Simulation summary

## baddeleyite-type HfO$_{2}$, Al$_\text{Hf}$–N$_\text{O}$, charge +1, spin 1/2, on the O site with 3 Hf at a mean 2.08 Å, about C1 symmetry, nucleus: O with 1 N at 1.37 Å and 2 Hf at 2.06 to 2.18 Å, 1.37 Å from the atom with the most spin
PBEsol on HSE06 geometries results
remark: this charge is never the stable one
¹⁷O Fermi contact term: -7.17 MHz
b(¹⁷O) in A∥ = a + 2b: -31.0 MHz
electric quadrupole interaction constant eQV_zz/h of O-17: -9.99 MHz
spin-up minus spin-down electron count in the atom's Voronoi cell: 0.182 electrons